Simulation summary

At the harmonic transition-state theory on RPBE//rev-vdW-DF2 level, loss of one H from BHOC(CH$_3$)(CHC(CH$_3$)(O))* to form BOC(CH$_3$)(CHC(CH$_3$)(O))* and H* on rhodium (100) shows a 300 °C reverse rate constant per site at unit coverages, log10(k/s⁻¹) of 4.6. According to harmonic transition-state theory on optB88-vdW//rev-vdW-DF2, the detachment of the hexafluoroacetylacetonato ligand from Ru(hfac)(CO)$_2$ to form Ru(CO)$_2$ on Ru(0001) (reactant and both products adsorbed) (hfac: hexafluoroacetylacetonate) (remark: the same calculation in rev-vdW-DF2 missed its lab check on barriers; a ligand is bound by another atom than usual; the saddle has no imaginary mode on a rigid slab; the barrier may be too low, as DFT didn't follow the whole path) has a 300 °C reverse rate constant per site at unit coverages, log10(k/s⁻¹) of 8.7.